First-principles data

compound, space group, case, functional, incompressibility [GPa]
rhombohedral Sc3YO6, R-3, -, r2SCAN, 145
orthorhombic LuLaSi2, Amm2, -, r2SCAN, 81
tetragonal AgKH3, I4/mmm, -, vdW-DF2, 16
cubic AgPd2Mg, Fm-3m, -, AM05, 128
CrPt4PdP, P4/mmm, -, PET-OMat-S (machine-learned potential), 185
rhombohedral Cu3Ru2Mo3, R32, -, HSE06, 220
ScRu2BP, Cmcm, on the lattice of YRu2BP, PBEsol, 164
rhombohedral ordered In0.5Ga0.5P0.25Sb0.75, R-3m, -, PBEsol, 65